Calculated properties

* O2I (P2_1/c, No. 14): HSE06+D3(BJ) computed widest gap near the Fermi level 2.569 eV, computed gap between filled and empty levels 2.569 eV
* KZnSb (P-6m2, No. 187), (11-20) slab, 4.5 Å thick film: HSE06 hybrid DFT computed smallest direct gap 1.472 eV
* Sr6IrRh (Amm2, No. 38), point defect V_{Sr} (q = 0) (site 2 of 4), 24-atom supercell: HSE06 hybrid DFT density of states within about 0.4 eV of the Fermi level 0.495 states/eV per atom
* Ca4AuZn (P4/mmm): r2SCAN meta-GGA lattice constant a 3.677 Å, lattice constant c 13.27 Å, density 3.910 g/cm³, mean distance to the nearest neighbour 3.135 Å, shortest distance between two atoms 3.120 Å
* RuNiCu2Al4 (Amm2, No. 38): optB88-vdW density of states within about 0.4 eV of the Fermi level 0.314 states/eV per atom
* K2PbSSe (P2_1/m, No. 11), (0 1 0) slab, 8.6 Å thick film: HSE06 hybrid DFT computed smallest direct gap 2.675 eV
* Fe3PtN (R-3m), C substituting for N, 1 in 7: HISS net spin moment of the cell 65.58 μB, largest spin moment on one atom 3.207 μB
* Cd2Hg2SeTe2S (Cm, No. 8): SevenNet-0+D3(BJ) (machine-learned potential) volume 30.9 Å³ per atom
* La2Pd5Zn2 (P4/mmm), neutral La vacancy (16-fold site), 36-atom cell, from the pure elements: r2SCAN meta-GGA (remark: doubtful) defect formation energy 3.58 eV
* ScPdIn2 (C2/m, No. 12), point defect Sn_{In} (12-fold site), 1/16 substitution: HSE06 hybrid DFT substitution energy -0.03 eV
* Sc9ZrAl2 (P4/mmm, No. 123), point defect Al_{Sc} (q = 0) (site 1 of 4), vs. pure elements, 24 atoms/cell: DFT-LDA (remark: doubtful: it includes the strain energy of another functional's geometry) defect formation energy -0.53 eV
* W3B2 (P4/mbm, No. 127), (1 0 1) slab, 8.4 Å thick film: HSE06 hybrid DFT density of states within about 0.2 eV of the Fermi level 0.411 states/eV per atom
* Ba2V3O9 (P2_1, No. 4): OFR2 (remark: doubtful: it includes the strain energy of another functional's geometry) energy of formation -2.83 eV per atom
* Ni2Cu (C2/c, No. 15): EAM (force field) volume 11.3 Å³ per atom
* MnFe6Ga (P-6m2, No. 187), point defect Ga_{Fe} (q = 0) (site 2 of 2), 24-atom supercell: r2SCAN meta-GGA mean outward shift of the defect site's first shell of neighbours 0.015 Å, largest shift of a host atom 0.079 Å
* InGaPSb (I2_12_12_1, No. 24), point defect Sb_{P} (q = 0), vs. pure elements, 32 atoms/cell: DFT (PBEsol) defect formation energy 0.59 eV
* CaPS3, point defect Ge_{P} in a sheet, 1/6 substitution: r2SCAN meta-GGA (remark: doubtful: the cell's symmetry or starting geometry may have kept it from a lower structure) electron affinity 6.38 eV
* Ga2Al3P3Sb2 (Imm2, No. 44), point defect P_{Ga} (q = 0), 30-atom supercell: SCAN0 computed widest gap near the Fermi level 1.455 eV, computed gap between filled and empty levels 1.455 eV
* Al2PAs (C2/m, No. 12), point defect V_{As} (q = 0), 32-atom supercell: OFR2 density of states within about 0.4 eV of the Fermi level 0.139 states/eV per atom
* Hf2WSi2 (P4/mbm, No. 127), (1 0 0) slab, 9.9 Å thick film: r2SCAN meta-GGA surface energy 2.75 J/m²
* IrCo3Ni2 (P3m1, No. 156): r2SCAN meta-GGA density of states within about 0.2 eV of the Fermi level 0.838 states/eV per atom, spin polarisation near the Fermi level -56.07 %, largest spin moment on one atom 2.002 μB
* Hf4AuGaN2 (P-6m2, No. 187): r2SCAN meta-GGA energy of formation -1.20 eV per atom
* Zr4InN2 (Cmcm, No. 63), point defect V_{Zr} (q = 0) (3-fold site), 28-atom supercell: DFT (PBEsol) (remark: doubtful: it relaxed to a cell whose proportions differ from the given one's by over 8%) density of states within about 0.4 eV of the Fermi level 0.416 states/eV per atom
* MgTaNi2 (P4/mmm, No. 123): r2SCAN meta-GGA lattice constant a 3.083 Å, lattice constant c 6.230 Å, density 9.048 g/cm³, mean distance to the nearest neighbour 2.617 Å, shortest distance between two atoms 2.548 Å
* Mg2Ru2P (P4/mbm), (100) surface, 6.0 Å film: r2SCAN meta-GGA surface energy 1.89 J/m²
* Fe3Si (Fm-3m), Al substituting for Fe (next to 8 Fe), 1 in 24: r2SCAN meta-GGA lattice constant a 5.631 Å, mean distance from the doped site to its 8 nearest neighbours 2.436 Å, change in volume per atom 0.395 %
* CaGa4 (I4/mmm, No. 139), (1 0 0) slab, 6.5 Å thick film: DFT (PBEsol) density of states within about 0.2 eV of the Fermi level 0.555 states/eV per atom
* Y2LuScO6 (P21/c): HSE06 hybrid DFT computed smallest direct gap 6.085 eV
* Hf2TiSnS4Se4 (C2/m, No. 12): r²SCAN+D3(BJ) energy of formation -1.30 eV per atom
* Ag5Al7 (P2/m, No. 10), point defect Sn_{Al} (next to 7 Ag and 5 Al), 1/14 substitution: HSE03 density of states within about 0.4 eV of the Fermi level 0.296 states/eV per atom
* La5PSe4 (I4/mmm, No. 139), point defect V_{La} (q = 0) (next to 1 P and 5 Se), 30-atom supercell: r2SCAN meta-GGA density of states within about 0.4 eV of the Fermi level 0.455 states/eV per atom
* ScInAl2N4 (Pmm2, No. 25), point defect Zn_{Al} (site 1 of 2), 1/8 substitution: HSE06 hybrid DFT computed gap between filled and empty levels 0.000 eV